Relaxed structures from a DFT study of these cases:
- a regular Ge-Ge bond with added 2 H near the interface of nitrided GeO2 on Ge(001)
- a regular Ge-Ge bond near the interface of nitrided GeO2 on Ge(001)

They can include metastable forms and reference structures, such as a clean host or a free molecule. Learned potentials proposed many of the starting structures, and made any amorphous part.

A periodic cell (Ge125H6N8O56, charge +4), relaxed in r2SCAN:
195
Lattice="11.3532 0 0 0 11.3532 0 0.4159 -0.037 28.0251" pbc="T T T"
O 5.634 5.417 0.099
O 5.797 0.271 0.248
O 3.186 7.988 0.158
Ge 6.932 6.534 0.596
Ge 10.271 4.291 0.802
Ge 4.684 10.17 0.777
Ge 1.212 0.972 0.897
Ge 4.424 4.432 0.958
Ge 1.757 7.308 1.005
Ge 10.717 10.613 0.977
Ge 7.118 1.447 1.074
Ge 5.989 8.485 1.996
Ge 8.596 5.563 2.147
Ge 0.351 2.873 2.221
Ge 3.036 11.334 2.218
Ge 8.846 0.129 2.266
Ge 0.264 8.738 2.277
Ge 5.731 2.905 2.397
Ge 3.007 5.768 2.383
Ge 10.119 7.123 3.491
Ge 7.37 9.917 3.524
Ge 4.521 7.231 3.617
Ge 4.371 1.397 3.721
Ge 10.139 1.62 3.703
Ge 1.659 4.273 3.733
Ge 7.269 4.266 3.743
Ge 1.68 9.997 3.778
Ge 0.157 5.714 5.02
Ge 8.74 8.522 5.015
Ge 5.896 11.308 5.009
Ge 0.208 0.115 5.081
Ge 5.876 5.773 5.077
Ge 3.093 8.552 5.129
Ge 3.02 2.84 5.17
Ge 8.7 2.904 5.175
Ge 10.155 9.969 6.445
Ge 7.284 1.393 6.475
Ge 4.469 4.305 6.492
Ge 10.13 4.336 6.529
Ge 1.621 7.095 6.46
Ge 7.309 7.157 6.494
Ge 4.499 9.959 6.526
Ge 1.584 1.458 6.577
Ge 3.041 0.01 7.929
Ge 8.716 -0.002 7.911
Ge 5.871 2.842 7.893
Ge 3.021 5.686 7.929
Ge 8.704 5.738 7.932
Ge 0.212 8.533 7.878
Ge 0.167 2.89 7.97
Ge 5.887 8.534 7.961
Ge 4.448 1.436 9.319
Ge 7.279 4.279 9.296
Ge 10.136 7.142 9.321
Ge 1.635 9.911 9.327
Ge 10.097 1.441 9.363
Ge 1.613 4.273 9.367
Ge 4.443 7.098 9.362
Ge 7.312 9.952 9.353
Ge 0.198 11.324 10.736
Ge 5.864 0.017 10.752
Ge 3.029 2.821 10.771
Ge 8.651 2.888 10.779
Ge 0.178 5.71 10.759
Ge 5.865 5.651 10.778
Ge 3.022 8.506 10.824
Ge 8.72 8.525 10.779
Ge 1.627 1.356 12.152
Ge 7.197 1.485 12.174
Ge 4.467 4.194 12.186
Ge 10.071 4.336 12.165
Ge 1.579 7.066 12.224
Ge 7.3 7.082 12.168
Ge 4.497 9.935 12.193
Ge 10.149 9.92 12.182
Ge 8.679 0.049 13.493
Ge 11.478 2.798 13.463
Ge 3.022 5.583 13.598
Ge 5.899 8.473 13.637
Ge 3.087 -0.009 13.651
Ge 8.678 5.743 13.707
Ge 11.497 8.466 13.703
Ge 5.78 2.796 13.759
Ge 10.037 1.469 14.904
Ge 1.551 4.09 14.881
Ge 7.322 10.017 14.932
Ge 4.444 7.01 14.971
Ge 1.672 9.892 14.989
Ge 7.297 4.218 15.051
Ge 9.977 7.209 15.249
Ge 4.381 1.343 15.276
Ge 11.566 0.067 16.2
Ge 0.337 5.719 16.246
Ge 8.714 2.829 16.446
Ge 5.968 5.76 16.438
Ge 2.799 8.148 16.399
O 1.599 6.889 16.521
Ge 2.51 2.525 16.588
Ge 9.038 9.27 16.567
Ge 5.946 11.214 16.582
O 7.053 7.128 16.835
N 1.232 1.282 17.24
N 10.48 10.261 17.198
H 9.659 3.669 17.297
O 4.957 10.044 17.483
O 11.53 4.805 17.756
Ge 7.214 1.524 17.87
O 5.36 5.224 18.012
O 5.688 2.444 18.07
N 2.927 3.579 18.096
O 3.25 8.069 18.097
N 8.089 9.334 18.177
Ge 7.311 7.712 18.489
Ge 4.684 3.74 18.672
O 1.416 10.161 18.746
Ge 4.571 8.931 18.803
Ge 11.13 9.55 18.805
Ge 1.588 0.558 18.878
Ge 1.476 4.403 18.892
O 11.19 7.805 18.882
O 8.401 6.561 19.166
O 3.255 0.866 19.276
O 5.798 7.807 19.317
N 8.154 1.014 19.411
Ge 8.448 10.523 19.589
O 8.545 3.867 19.836
O 1.785 5.881 19.761
O 0.556 3.469 20.028
O 10.085 10.135 20.09
O 0.534 0.791 20.241
Ge 0.375 6.816 20.241
O 4.133 9.641 20.318
O 4.822 3.719 20.418
Ge 8.762 5.493 20.476
Ge 3.928 11.314 20.628
Ge 8.44 2.333 20.714
O 7.336 9.902 20.772
O 5.424 0.805 20.876
O 10.413 5.861 20.927
Ge 11.59 2.224 21.174
Ge 5.405 2.453 21.496
O 0.996 7.862 21.478
O 9.909 2.2 21.679
O 7.661 5.644 21.835
O 7.114 2.585 21.875
O 2.888 0.051 22.015
Ge 7.346 9.834 22.51
O 1.27 2.34 22.594
O 4.229 2.485 22.819
O 5.449 7.46 22.758
Ge 7.08 6.846 22.949
O 8.104 8.271 22.894
Ge 2.764 1.503 22.975
Ge 1.347 7.502 23.139
H 5.963 10.048 23.068
O 8.473 11.054 23.141
O 1.426 5.734 23.404
O 2.876 8.211 23.607
O 11.444 8.456 23.904
H 9.582 7.267 24.098
Ge 4.346 7.411 24.117
H 9.336 4.008 24.521
O 4.108 5.704 24.451
O 2.752 0.896 24.608
O 6.998 6.196 24.572
Ge 2.461 5.22 24.744
O 9.803 6.564 24.729
Ge 8.624 11.183 24.867
O 2.493 3.54 25.246
O 9.476 1.3 25.33
N 8.817 4.108 25.391
Ge 10.99 9.181 25.406
O 11.664 10.822 25.429
O 6.943 -0.019 25.478
Ge 8.414 5.884 25.546
O 4.905 8.299 25.547
O 9.293 9.689 25.496
Ge 1.895 0.022 25.843
O 1.956 6.362 25.966
O 4.765 1.729 26.15
Ge 8.919 2.621 26.325
O 2.594 9.856 26.357
Ge 3.254 2.599 26.542
Ge 6.282 1.095 26.63
O 11.239 8.151 26.802
Ge 4.077 9.078 26.878
N 1.977 1.368 27.116
O 8.254 6.639 27.113
Ge 0.78 6.677 27.201
H 11.114 2.401 27.269
N 7.532 2.199 27.386
O 11.112 5.24 27.422
O 10.261 2.712 27.639
H 10.575 10.347 27.615
O 3.648 3.704 27.844

A periodic cell (Ge125H6N8O56, charge +4), relaxed in r2SCAN:
195
Lattice="11.3532 0 0 0 11.3532 0 0.4159 -0.037 28.0251" pbc="T T T"
O 5.668 5.426 0.186
O 5.772 0.198 0.316
Ge 1.169 1.024 0.796
Ge 10.102 4.251 0.818
Ge 6.872 6.56 0.817
Ge 4.424 4.374 0.942
Ge 1.748 7.199 0.866
Ge 4.619 10.186 0.882
Ge 10.708 10.61 0.892
Ge 7.117 1.394 1.118
Ge 5.915 8.516 2.115
Ge 2.94 0.031 2.232
Ge 0.316 2.913 2.157
Ge 0.262 8.695 2.156
Ge 8.86 0.095 2.257
Ge 8.572 5.515 2.254
Ge 2.984 5.727 2.34
Ge 5.712 2.865 2.407
Ge 10.103 7.137 3.472
Ge 4.446 7.191 3.647
Ge 7.376 9.931 3.564
Ge 4.33 1.391 3.736
Ge 10.137 1.622 3.668
Ge 1.627 4.26 3.712
Ge 1.619 9.962 3.732
Ge 7.176 4.26 3.793
Ge 0.137 5.717 5.002
Ge 8.738 8.515 5.027
Ge 5.874 11.315 5.02
Ge 0.174 0.098 5.057
Ge 5.81 5.765 5.125
Ge 3.036 8.554 5.124
Ge 2.988 2.847 5.171
Ge 8.68 2.894 5.155
Ge 7.266 1.401 6.478
Ge 4.418 4.3 6.524
Ge 10.109 4.334 6.509
Ge 1.585 7.093 6.463
Ge 7.288 7.154 6.493
Ge 4.471 9.951 6.514
Ge 10.13 9.977 6.452
Ge 1.558 1.442 6.558
Ge 3.025 0.012 7.92
Ge 8.694 0.007 7.915
Ge 5.854 2.848 7.898
Ge 2.985 5.695 7.945
Ge 8.69 5.734 7.924
Ge 0.189 8.541 7.88
Ge 0.147 2.885 7.952
Ge 5.867 8.537 7.956
Ge 4.433 1.437 9.315
Ge 7.265 4.287 9.295
Ge 10.119 7.146 9.316
Ge 1.623 9.916 9.322
Ge 7.292 9.958 9.349
Ge 10.082 1.45 9.359
Ge 1.585 4.271 9.365
Ge 4.427 7.104 9.361
Ge 0.191 11.335 10.729
Ge 5.853 0.028 10.75
Ge 3.019 2.83 10.764
Ge 8.643 2.901 10.776
Ge 0.165 5.72 10.758
Ge 5.858 5.664 10.776
Ge 3.016 8.52 10.821
Ge 8.707 8.534 10.772
Ge 1.624 1.365 12.146
Ge 7.191 1.497 12.167
Ge 4.461 4.206 12.179
Ge 10.061 4.352 12.163
Ge 1.577 7.076 12.219
Ge 7.294 7.097 12.167
Ge 4.491 9.948 12.19
Ge 10.145 9.929 12.171
Ge 11.482 2.82 13.448
Ge 8.683 0.066 13.479
Ge 3.087 0.004 13.647
Ge 3.034 5.608 13.597
Ge 5.903 8.499 13.634
Ge 8.677 5.763 13.705
Ge 11.497 8.48 13.695
Ge 5.779 2.814 13.751
Ge 10.045 1.488 14.883
Ge 1.555 4.115 14.864
Ge 7.332 10.042 14.926
Ge 7.294 4.239 15.043
Ge 4.46 7.039 14.975
Ge 1.674 9.902 14.982
Ge 9.982 7.229 15.248
Ge 4.388 1.359 15.265
Ge 11.575 0.093 16.179
Ge 0.344 5.736 16.24
Ge 8.726 2.848 16.42
Ge 5.994 5.795 16.441
Ge 2.804 8.163 16.401
O 1.617 6.891 16.529
Ge 2.523 2.55 16.558
Ge 9.048 9.297 16.563
Ge 5.958 11.238 16.576
O 7.121 7.119 16.872
N 1.242 1.313 17.21
N 10.489 10.295 17.186
H 9.667 3.689 17.275
O 4.987 10.035 17.453
O 11.534 4.812 17.746
Ge 7.233 1.556 17.855
O 5.723 2.505 18.028
O 5.342 5.271 17.999
N 2.936 3.585 18.077
O 3.259 8.097 18.1
N 8.11 9.373 18.179
Ge 7.348 7.747 18.516
Ge 4.693 3.772 18.643
O 1.441 10.199 18.719
Ge 1.632 0.592 18.84
Ge 4.593 8.949 18.792
Ge 11.153 9.598 18.79
Ge 1.492 4.42 18.87
O 11.238 7.856 18.88
O 3.315 0.874 19.191
O 8.456 6.664 19.269
O 5.818 7.827 19.316
N 8.202 1.076 19.389
Ge 8.48 10.58 19.579
O 1.852 5.912 19.69
O 8.659 3.95 19.866
O 0.59 3.546 20.067
O 10.118 10.191 20.079
O 0.603 0.846 20.216
Ge 0.488 6.88 20.217
O 4.181 9.683 20.304
O 4.854 3.754 20.387
Ge 8.876 5.566 20.533
Ge 3.978 0.011 20.574
Ge 8.513 2.39 20.695
O 5.482 0.851 20.802
O 7.353 9.983 20.757
O 10.527 5.969 20.968
Ge 11.652 2.259 21.176
Ge 5.463 2.487 21.447
O 1.246 7.918 21.395
O 9.967 2.2 21.668
O 7.167 2.642 21.84
O 2.932 0.134 21.946
O 7.81 5.676 21.93
Ge 7.297 9.928 22.495
O 1.333 2.384 22.595
O 4.319 2.51 22.789
O 5.443 7.233 22.907
O 8.037 8.375 22.897
Ge 2.838 1.554 22.964
Ge 7.163 6.884 22.999
H 5.88 10.109 22.986
Ge 1.574 7.558 23.055
O 8.422 11.118 23.175
O 1.782 5.796 23.297
O 3.016 8.329 23.682
O 11.552 8.299 23.832
Ge 4.42 7.485 24.302
O 2.859 0.841 24.55
O 7.181 6.229 24.631
H 8.012 3.75 24.72
H 10.622 5.99 24.723
Ge 2.459 5.156 24.804
Ge 8.677 11.136 24.9
O 2.827 3.453 25.041
O 3.95 6.005 25.123
O 9.958 6.605 25.07
Ge 11.088 9.124 25.281
O 0.413 10.765 25.277
O 9.49 1.25 25.408
O 9.394 9.616 25.416
N 8.648 4.002 25.477
Ge 8.539 5.778 25.611
O 5.12 8.455 25.615
O 7.016 11.136 25.583
Ge 1.969 -0.016 25.776
O 1.121 5.471 25.881
O 4.881 1.639 26.09
O 2.687 9.827 26.29
Ge 3.376 2.524 26.453
Ge 9.027 2.556 26.489
H 7.269 7.404 26.581
Ge 6.343 0.96 26.663
O 11.518 8.2 26.71
Ge 4.126 9.09 26.942
O 7.954 6.878 27.044
N 2.125 1.299 27.056
Ge 0.616 6.547 27.163
N 7.557 2.058 27.427
H 10.531 10.333 27.542
O 10.207 2.839 27.74
O 3.737 3.677 27.734
O 10.548 5.642 27.743
O 3.575 7.739 27.954

A periodic cell (Ge125H6N8O56, charge +4), relaxed in r2SCAN:
195
Lattice="11.3532 0 0 0 11.3532 0 0.4159 -0.037 28.0251" pbc="T T T"
O 5.763 5.196 0.185
H 1.017 6.079 0.188
O 5.776 0.162 0.3
Ge 6.913 6.493 0.686
Ge 1.186 1.015 0.805
Ge 10.113 4.281 0.816
Ge 1.8 7.145 0.908
Ge 4.614 10.093 0.866
Ge 10.74 10.582 0.866
Ge 4.398 4.393 1.018
Ge 7.065 1.333 1.231
Ge 0.336 2.918 2.136
Ge 5.957 8.424 2.064
Ge 0.262 8.634 2.11
Ge 8.551 5.514 2.247
Ge 2.959 11.334 2.216
Ge 8.895 0.049 2.258
Ge 5.661 2.845 2.478
Ge 3.072 5.808 2.451
Ge 10.108 7.096 3.463
Ge 7.375 9.878 3.539
Ge 10.168 1.615 3.655
Ge 1.666 4.258 3.698
Ge 4.556 7.201 3.728
Ge 1.624 9.903 3.7
Ge 4.317 1.321 3.771
Ge 7.213 4.227 3.801
Ge 0.197 0.061 5.033
Ge 0.158 5.693 4.996
Ge 8.76 8.489 5.019
Ge 5.892 11.267 5.027
Ge 3.06 8.539 5.133
Ge 2.99 2.823 5.175
Ge 8.703 2.858 5.159
Ge 5.873 5.728 5.166
Ge 10.146 9.959 6.443
Ge 7.283 1.368 6.477
Ge 4.436 4.272 6.526
Ge 10.13 4.31 6.506
Ge 1.604 7.07 6.46
Ge 7.331 7.133 6.516
Ge 4.483 9.928 6.534
Ge 1.565 1.413 6.553
Ge 3.039 -0.002 7.926
Ge 5.87 2.821 7.897
Ge 3.002 5.672 7.944
Ge 8.725 5.711 7.936
Ge 0.206 8.522 7.873
Ge 8.712 11.335 7.915
Ge 0.16 2.859 7.951
Ge 5.886 8.511 7.963
Ge 4.447 1.421 9.319
Ge 7.281 4.268 9.292
Ge 10.143 7.131 9.321
Ge 1.635 9.899 9.32
Ge 10.094 1.43 9.361
Ge 1.6 4.249 9.362
Ge 4.441 7.081 9.364
Ge 7.307 9.939 9.352
Ge 0.205 11.317 10.73
Ge 5.867 0.012 10.751
Ge 3.033 2.814 10.766
Ge 8.656 2.885 10.776
Ge 5.874 5.644 10.777
Ge 0.184 5.703 10.756
Ge 3.028 8.504 10.819
Ge 8.723 8.517 10.773
Ge 1.636 1.35 12.147
Ge 7.201 1.486 12.166
Ge 4.47 4.193 12.179
Ge 10.073 4.342 12.159
Ge 1.587 7.063 12.216
Ge 7.306 7.084 12.166
Ge 4.501 9.935 12.188
Ge 10.155 9.915 12.173
Ge 11.493 2.809 13.442
Ge 8.691 0.055 13.477
Ge 3.036 5.594 13.589
Ge 5.911 8.486 13.631
Ge 3.099 -0.01 13.651
Ge 8.693 5.756 13.705
Ge 11.509 8.467 13.696
Ge 5.791 2.806 13.75
Ge 10.051 1.485 14.875
Ge 1.558 4.108 14.863
Ge 7.336 10.035 14.922
Ge 7.304 4.239 15.038
Ge 4.452 7.03 14.961
Ge 1.681 9.891 14.988
Ge 4.398 1.356 15.265
Ge 9.996 7.222 15.255
Ge 11.585 0.098 16.172
Ge 0.35 5.719 16.254
Ge 8.736 2.85 16.412
Ge 5.99 5.798 16.42
Ge 2.806 8.146 16.405
Ge 2.534 2.553 16.557
O 1.642 6.853 16.55
Ge 9.061 9.304 16.554
Ge 5.971 11.24 16.573
O 7.068 7.173 16.821
N 1.251 1.317 17.205
N 10.491 10.314 17.183
H 9.68 3.688 17.266
O 4.994 10.053 17.462
Ge 7.243 1.565 17.848
O 11.541 4.781 17.757
O 5.728 2.506 18.027
O 5.362 5.279 17.99
N 2.95 3.595 18.073
O 3.272 8.102 18.1
N 8.117 9.379 18.166
Ge 7.344 7.752 18.474
Ge 4.707 3.782 18.637
O 1.438 10.207 18.735
Ge 1.628 0.602 18.84
O 11.217 7.867 18.839
Ge 4.605 8.956 18.793
Ge 11.148 9.611 18.785
Ge 1.514 4.43 18.88
O 8.452 6.602 19.126
O 3.309 0.888 19.196
O 5.837 7.839 19.317
N 8.208 1.085 19.382
Ge 8.478 10.588 19.565
O 1.843 5.95 19.66
O 8.641 3.943 19.845
O 10.11 10.191 20.079
O 0.573 0.88 20.191
O 0.686 3.59 20.154
Ge 0.449 6.881 20.177
O 4.187 9.691 20.302
O 4.86 3.77 20.382
Ge 8.834 5.58 20.467
Ge 3.981 0.019 20.57
Ge 8.51 2.397 20.691
O 7.328 10.016 20.732
O 5.48 0.868 20.805
O 10.482 5.971 20.912
Ge 11.658 2.271 21.194
Ge 5.461 2.506 21.447
O 1.158 7.923 21.379
O 9.966 2.226 21.668
O 7.167 2.654 21.841
O 7.712 5.766 21.804
O 2.93 0.137 21.939
Ge 7.255 9.972 22.467
O 1.311 2.335 22.64
O 4.309 2.525 22.783
O 5.402 7.364 22.817
Ge 7.114 6.953 22.928
O 8.017 8.435 22.875
Ge 2.847 1.546 22.971
Ge 1.444 7.569 23.046
H 5.845 10.169 22.964
O 8.363 11.186 23.158
O 1.609 5.817 23.356
O 2.894 8.335 23.655
O 11.423 8.35 23.8
Ge 4.354 7.532 24.207
O 7.121 6.265 24.524
O 2.93 0.823 24.555
H 7.939 3.811 24.643
Ge 2.418 5.196 24.8
O 3.962 5.989 24.949
Ge 8.628 11.19 24.872
O 2.793 3.491 25.07
O 9.946 6.331 25.166
Ge 11.076 9.241 25.24
O 0.425 10.854 25.229
O 9.424 1.295 25.44
O 9.382 9.712 25.412
O 4.988 8.557 25.499
N 8.277 4.046 25.574
O 6.985 11.215 25.594
Ge 8.333 5.87 25.684
Ge 1.984 0.035 25.782
O 1.285 5.508 26.092
O 4.874 1.797 26.165
Ge 9.002 2.663 26.418
Ge 11.2 6.435 26.375
O 2.604 9.889 26.42
Ge 3.314 2.618 26.515
O 11.5 8.161 26.584
Ge 6.249 0.953 26.689
Ge 4.053 9.034 26.912
N 2.096 1.35 27.06
O 8.003 6.815 27.123
N 7.474 2.151 27.477
H 10.556 10.316 27.517
H 6.995 3.057 27.575
O 10.169 2.916 27.672
O 3.659 3.706 27.844
O 10.572 5.727 27.849
O 3.482 7.609 27.776

A periodic cell (Ge125H6N8O56, charge +4), relaxed in r2SCAN:
195
Lattice="11.3532 0 0 0 11.3532 0 0.4159 -0.037 28.0251" pbc="T T T"
O 5.564 0.056 0.217
O 5.719 5.329 0.202
O 0.209 6.182 0.236
Ge 1.182 0.934 0.839
Ge 4.493 10.063 0.782
Ge 6.857 6.534 0.861
Ge 10.671 10.574 0.913
Ge 4.416 4.35 1
Ge 1.555 7.088 1.049
Ge 9.575 3.56 1.06
Ge 7.71 1.939 1.288
Ge 5.819 8.467 2.105
Ge 0.181 2.723 2.213
Ge 8.665 5.56 2.188
Ge 0.186 8.695 2.241
Ge 2.939 11.29 2.246
Ge 8.813 0.017 2.283
Ge 5.779 2.851 2.414
Ge 2.95 5.661 2.407
Ge 10.083 7.127 3.53
Ge 7.307 9.868 3.543
Ge 4.363 1.343 3.682
Ge 1.532 4.169 3.681
Ge 4.416 7.135 3.691
Ge 10.134 1.431 3.79
Ge 7.216 4.314 3.775
Ge 1.606 9.928 3.781
Ge 0.116 5.669 5.018
Ge 8.679 8.485 5.043
Ge 5.858 11.277 5.02
Ge 2.965 2.781 5.114
Ge 8.67 2.862 5.139
Ge 0.181 -0.002 5.177
Ge 5.82 5.742 5.157
Ge 3.018 8.509 5.157
Ge 7.248 1.378 6.469
Ge 4.389 4.248 6.491
Ge 10.085 4.29 6.519
Ge 1.565 7.044 6.481
Ge 7.263 7.138 6.536
Ge 4.456 9.925 6.526
Ge 10.091 9.902 6.503
Ge 1.574 1.411 6.583
Ge 5.825 2.813 7.889
Ge 2.981 5.651 7.943
Ge 8.675 5.702 7.938
Ge 0.165 8.479 7.911
Ge 3.022 11.334 7.947
Ge 8.672 11.341 7.923
Ge 0.144 2.86 7.959
Ge 5.845 8.524 7.983
Ge 4.423 1.413 9.331
Ge 7.234 4.261 9.29
Ge 10.1 7.102 9.346
Ge 1.602 9.884 9.328
Ge 10.072 1.426 9.361
Ge 1.575 4.248 9.373
Ge 4.408 7.077 9.366
Ge 7.272 9.949 9.363
Ge 0.178 11.312 10.735
Ge 5.841 0.015 10.77
Ge 3.006 2.811 10.772
Ge 8.628 2.886 10.768
Ge 5.843 5.647 10.782
Ge 0.162 5.694 10.777
Ge 2.998 8.495 10.828
Ge 8.69 8.52 10.775
Ge 1.61 1.347 12.149
Ge 7.18 1.493 12.168
Ge 4.435 4.204 12.183
Ge 10.044 4.336 12.163
Ge 1.567 7.061 12.237
Ge 7.277 7.09 12.169
Ge 4.47 9.932 12.195
Ge 10.127 9.911 12.175
Ge 11.468 2.807 13.442
Ge 8.671 0.061 13.474
Ge 3.024 5.601 13.623
Ge 5.886 8.49 13.637
Ge 3.072 -0.009 13.653
Ge 5.763 2.817 13.739
Ge 8.677 5.769 13.7
Ge 11.479 8.466 13.702
Ge 10.03 1.486 14.877
Ge 1.528 4.105 14.869
Ge 7.321 10.039 14.916
Ge 7.274 4.259 15.013
Ge 4.447 7.046 15.003
Ge 1.642 9.899 14.987
Ge 4.379 1.367 15.25
Ge 9.982 7.218 15.276
Ge 11.564 0.111 16.186
Ge 0.325 5.695 16.29
Ge 8.716 2.885 16.379
Ge 6.016 5.814 16.443
Ge 2.754 8.156 16.397
Ge 2.522 2.56 16.545
Ge 9.046 9.31 16.549
O 1.629 6.828 16.557
Ge 5.965 11.273 16.551
O 7.19 7.089 16.902
N 1.231 1.336 17.207
H 9.657 3.725 17.235
N 10.465 10.333 17.203
O 4.935 10.146 17.459
Ge 7.227 1.615 17.815
O 11.534 4.767 17.815
N 2.962 3.647 18.015
O 5.406 5.282 18.012
O 5.686 2.488 18.052
O 3.181 8.208 18.098
N 8.063 9.431 18.133
Ge 7.313 7.809 18.518
Ge 4.696 3.802 18.626
Ge 4.541 9.036 18.768
Ge 11.103 9.649 18.821
O 1.38 10.277 18.827
Ge 1.54 0.676 18.878
Ge 1.562 4.466 18.889
O 11.218 7.909 18.872
O 5.748 7.88 19.247
O 3.202 0.992 19.289
N 8.204 1.164 19.348
O 8.413 6.868 19.452
Ge 8.428 10.659 19.513
O 1.904 6.023 19.592
O 8.545 4.037 19.798
O 0.377 0.997 20.133
O 10.022 10.204 20.094
Ge 0.505 6.906 20.166
O 1.023 3.607 20.297
O 4.131 9.744 20.294
O 4.807 3.823 20.372
Ge 8.893 5.603 20.518
Ge 3.904 0.061 20.603
O 7.166 10.184 20.609
Ge 8.449 2.484 20.659
O 10.594 5.864 20.818
O 5.395 0.912 20.863
Ge 11.622 2.355 21.217
O 1.158 7.895 21.441
Ge 5.383 2.565 21.451
O 9.918 2.442 21.639
O 7.099 2.725 21.806
O 2.861 0.14 21.987
O 8.007 5.703 22.046
Ge 7.234 10.038 22.334
O 8.199 8.568 22.495
O 1.195 2.265 22.717
O 4.201 2.609 22.772
Ge 7.457 7.08 22.947
Ge 2.782 1.568 22.994
O 5.732 7.35 22.976
H 5.86 10.056 22.955
O 8.274 11.299 23.042
Ge 1.541 7.414 23.062
O 1.676 5.64 23.245
O 3.073 8.115 23.555
O 11.539 8.133 23.937
Ge 4.498 7.331 24.207
O 2.972 0.894 24.599
O 4.235 5.635 24.576
O 7.896 6.892 24.637
Ge 2.564 5.125 24.692
Ge 8.61 11.252 24.746
H 7.403 3.98 24.819
O 0.468 10.889 25.135
O 2.6 3.456 25.211
Ge 11.107 9.286 25.163
O 9.406 9.754 25.183
O 9.455 1.352 25.267
N 8.19 4.122 25.442
O 7.038 11.207 25.582
Ge 8.708 5.806 25.676
O 4.973 8.168 25.695
Ge 2.035 -0.017 25.759
O 10.413 5.763 25.834
O 1.867 6.251 25.836
O 5.014 1.889 26.131
O 2.638 9.739 26.112
Ge 8.973 2.706 26.236
Ge 3.382 2.524 26.515
Ge 11.721 6.628 26.6
O 11.346 8.341 26.637
H 7.57 7.537 26.664
Ge 6.274 0.875 26.759
Ge 3.907 8.854 26.937
N 2.223 1.205 27.112
O 8.069 6.852 27.149
O 10.22 3.315 27.284
N 7.556 2.124 27.392
H 7.013 2.994 27.461
H 10.49 10.296 27.563
O 3.699 3.668 27.814
O 3.16 7.552 27.857
